Task: estimate the r²SCAN+rVV10 result for the 180° domain wall parallel to (11-20) in BN (wurtzite, P6_3mc) (the armchair inversion boundary, at +4% biaxial strain across the polar axis) (remark: this method missed its lab check).
Answer: lattice expansion perpendicular to the wall plane 4 pm

Task: estimate the harmonic transition-state theory on rev-vdW-DF2 result for the Ti(C2H4)F3* → TiF3* + C2H4* step on the Al-terminated (110) facet of γ-TiAl (remark: this method missed its lab check on barriers).
Answer: log10 of the forward rate coefficient in s⁻¹ at 200 °C 4.6, log10 of the forward rate coefficient in s⁻¹ at 300 °C 6.1, log10 of the forward rate coefficient in s⁻¹ at 400 °C 7.1 and log10 of the backward rate constant in site⁻¹ s⁻¹ at 300 °C and unit coverages 11.8

Q: What does optB86b-vdW on r²SCAN geometries give for Nb diffusing by the vacancy mechanism in Al3 Sc1 (Pm-3m, No. 221) (on Al's site, paired with a vacancy of Al, rich limits set by the pure elements or spontaneous vacancies, ignoring other compounds) (remark: the same calculation in r2SCAN missed its lab check; sensitive to the numerical settings; diffusion in real samples may be far faster)?
A: The activation energy of diffusion with equilibrium vacancies, Al-rich is 2.64 eV and the activation energy of diffusion with equilibrium vacancies, Sc-rich is 2.00 eV.

Q: What does PBEsol ΔSCF on r²SCAN+rVV10 geometries give for an I atom (bonded to Al of the surface) of reacted HI (split into I (on Al) and H (on O)) on bare α-Al2O3(0001) (coverage 0.73 per nm²) (remark: its lab check passed, but had no case like this; other products may be lower)?
A: The binding energy E_b of the iodine 3d5/2 level with respect to the vacuum level of the surface without adsorbates (calibrated to one measured line) is 624.40 eV.

Q: What does r²SCAN-D4//ωB97X-D3(BJ) give for the gas-phase dissociation Ni(CO)2(thf) → Ni(CO)(thf) + CO (thf: tetrahydrofuran) (remark: not checked against measurements)?
A: The bond cleavage energy at 0 K is 1.71 eV.

Task: estimate the ωB97M(2)//PBE0-D3(BJ) result for the gas-phase reaction Ag(OEt) → Ag(OH) + C2H4 (remark: not checked against measurements).
Answer: enthalpy of reaction at 298 K 55.8 kJ mol⁻¹

Task: estimate the r2SCAN result for a B_O center in ferroelectric LiTaO3 (R3c, No. 161).
Answer: QTAIM charge of the B atom with the defect in the +5 charge state 2.42 e and QTAIM charge of the B atom with the defect in the +3 charge state 1.24 e

Task: estimate the HSE06 on r²SCAN geometries result for an O atom (bonded to 3 In and 1 Ga; 2.43 Å from the defect) at an O vacancy (charge 0; the missing O was bonded to 3 In and 1 Ga; nearest metals In at 1.5 Å, Ga at 1.8 Å, In at 2.6 Å, In at 2.7 Å and Ga at 3.2 Å) in amorphous InGaZnO4 of low density (5.53 g/cm³) (remark: such values missed their lab check; a learned potential made the glass; includes a lasting rearrangement of the glass).
Answer: ¹⁷O quadrupolar coupling constant C_Q 2.44 MHz

Q: What does r2SCAN give for an O atom (bonded to 2 In, 1 Ga and 1 Zn; 3.00 Å from the defect) at an O vacancy holding two H (charge 0; as two H on metals; the missing O was bonded to 1 Ga and 3 Zn; nearest metals Zn at 1.7 Å, Zn at 1.9 Å, Zn at 1.9 Å, Ga at 2.4 Å and In at 3.5 Å) in In-Ga-Zn oxide (amorphous, 1:2:1 metal atomic ratio) (remark: not checked against measurements; a learned potential made the glass; includes a lasting rearrangement of the glass; with the core hole its sign may differ)?
A: The initial-state O 1s core-level binding energy shift relative to the O average in the defect-free film is 0.22 eV and the O 1s binding energy shift without final-state effects, relative to the same atom in the absence of the defect is -0.08 eV.

Task: estimate the PBEsol ΔSCF on r²SCAN+rVV10 geometries result for a C atom (in C8H24N4Ta; bonded to 3 H and N; one of 8 alike) of the adsorbed product of the step Ta(NMe2)5 → Ta(NMe2)4* + NMe2* on uncovered (0001) face of ruthenium (coverage 0.99 per nm²) (remark: its lab check passed, but had no case like this; the product may have lower forms).
Answer: binding energy E_b of the carbon 1s level with respect to the Fermi energy after calibration to one experimental line 285.57 eV

Q: What does r2SCAN give for an O atom (bonded to 1 In, 1 Ga and 2 Zn; 2.95 Å from the defect) at interstitial H (charge -1; as H on metal; nearest metals Zn at 1.7 Å, Zn at 1.8 Å, Ga at 2.2 Å, Zn at 2.9 Å and Zn at 3.1 Å) in In-Ga-Zn oxide (amorphous, 1:1:2 metal atomic ratio) (remark: such values missed their lab check; a learned potential made the glass; usually not the lowest form at this charge; includes a lasting rearrangement of the glass)?
A: The ¹⁷O quadrupolar coupling constant C_Q is 2.37 MHz and the asymmetry η_Q of the quadrupole coupling tensor is 0.20.

Task: estimate the HSE06 on r²SCAN geometries result for an O atom (bonded to 2 In and 2 Zn; 3.41 Å from the defect) at interstitial H (charge -1; as a hydroxyl; nearest metals Zn at 2.5 Å, Ga at 2.9 Å, In at 2.9 Å, Ga at 2.9 Å and In at 3.0 Å) in In-Ga-Zn oxide (amorphous, 3:1:2 metal atomic ratio) (remark: such values missed their lab check; a learned potential made the glass; it may ionize in a larger cell; metals trap two of the electrons, and in HSE06 such forms are almost never as stable as charge +1; the sign means little, as η is near 1).
Answer: ¹⁷O quadrupolar coupling constant C_Q 1.45 MHz

Q: What does ωB97M-V without VV10//ωB97X-D3(BJ) give for gaseous Ga(MeCp)Me2 (name: dimethyl(methylcyclopentadienyl)gallium)?
A: The magnitude of the dipole moment is 0.75 D.

Task: estimate the rev-vdW-DF2 result for the band of the bend of CH bonded to C and Si (the 3rd highest in wavenumber of 3 such; one mode per cell) at the reacting site after the step C2H2(g) → C2H2* (at the two atoms of one dimer (bare Si and bare Si)) on (2×1) Si(001) with H termination everywhere else (2.4 nm² cell) (remark: the product may have lower forms).
Answer: harmonic vibrational frequency 676 cm^-1

Q: What does TASK give for an O vacancy with added 2 H near the interface of amorphous Al2O3 on amorphous InGaZnO4 (6.6 Å into the amorphous InGaZnO4 from interface 2) (remark: one site in one model; a metastable level in HSE06; the glass itself may hold the carrier; the passivant doesn't stay bonded at the defect; includes a wider rearrangement of the stack; the same calculation in HSE06 missed its lab check)?
A: The E_t − E_v (+3/+2), a-InGaZnO4 is 0.28 eV.

Q: What does rev-vdW-DF2//r²SCAN+rVV10 give for the etch step *Ga + *OH + HBr(g) → *Ga-Br + H2O(g) (HBr turning OH into H2O) on GaAs(110), with one OH on each top Ga and one H on each top As (1.35 nm² cell) (remark: not checked against measurements; a higher saddle may lie on the way; the saddle covers only a later part of the step; the surface is metastable, as it has a lower form)?
A: The activation energy referenced to the starting configuration of the path is 0.10 eV, the transition-state energy vs. reactants at infinite separation is -0.89 eV and the overall energy barrier, desorption included (largest energy rise from any state to any later state) is 0.48 eV.